First-principles data

Crystal  Case  Method  Remark  Quadrupole coupling C_Q of ⁷¹Ga [MHz]
amorphous In-Ga-Zn oxide (In:Ga:Zn = 2:1:1)  Ga atom (bonded to 4 O at 1.80 to 1.91 Å) (the higher in coupling of 2 such), defect-free, quenched sample 1  r2SCAN with semicore states  such values missed their lab check; a learned potential made the glass  20.8
amorphous In-Ga-Zn-O (In:Ga:Zn = 1:4:1)  Ga atom (bonded to 4 O; 3.42 Å from the defect) at an O vacancy (charge 0; the missing O was bonded to 3 Ga; nearest metals Ga at 1.4 Å, Ga at 1.6 Å, Ga at 2.1 Å, Ga at 2.8 Å and Ga at 3.4 Å)  LAK on r2SCAN geometries  such values missed their lab check; a learned potential made the glass  -13.8
amorphous InGaZnO₄  Ga atom (bonded to 5 O; 3.56 Å from the defect) at an O vacancy holding two H (charge 0; as two H on metals; the missing O was bonded to 2 In and 1 Ga; nearest metals In at 2.0 Å, Ga at 2.0 Å, In at 2.9 Å, Ga at 3.6 Å and Ga at 3.9 Å)  HSE06 on r2SCAN geometries  such values missed their lab check; a learned potential made the glass; includes a lasting rearrangement of the glass; the sign means little, as η is near 1  -21.2
amorphous In-Ga-Zn-O (In:Ga:Zn = 1:3:2)  Ga atom (bonded to 4 O; 3.18 Å from the defect) at interstitial H (charge +1; as a hydroxyl; nearest metals Zn at 2.5 Å, In at 2.7 Å, Zn at 2.8 Å, Ga at 3.0 Å and Zn at 3.0 Å)  HSE06 on r2SCAN geometries  such values missed their lab check; a learned potential made the glass  -20.0